Calculated properties

formula, space group, system, functional, V/N [Å3/atom]
tetragonal Sn₃SSeTe, I4mm, biaxially strained by +1% in the (100) plane, DFT (PBEsol), 28